Calculated properties

Compound & Case & Theory & Remark & Result \\
\hline
Zn₂SnO₄ (P₄₁₂₂) doped with 3.1×10^21 cm^-3 Mo on Sn sites (25% substitution) & non-SOC calculation, ordered array of neutral impurities, host at its undoped r2SCAN lattice constants & r²SCAN & not checked against measurements & doping-induced valence band edge shift (aligned at the host cores) -0.023 eV; valence-band-edge spectral weight after doping 95 %; Mo-projected weight of the valence-band edge 0.5 %; valence band edge spin splitting (minority minus majority) 0.027 eV; CBM energy of the doped crystal relative to the pristine CBM, after alignment at the host cores 0.296 eV; remaining spectral weight at the bottom of the conduction band 85 % \\
H in place of one Co atom in the top plane of the ferromagnetic Co(0001) surface & H sits at the side of the vacancy, whose formation is included & BEEF-vdW on rescaled rev-vdW-DF2 geometries & the same calculation in rev-vdW-DF2 missed its lab check on pure metals; metastable, as the impurity lies lower away from the site & energy to substitute H for Co, with H from ½ H₂(g) and Co returned to ferromagnetic Co(s) 1.02 eV; E_seg (vs. equivalent site 4.0 Å deep, negative when this site is preferred) -0.99 eV \\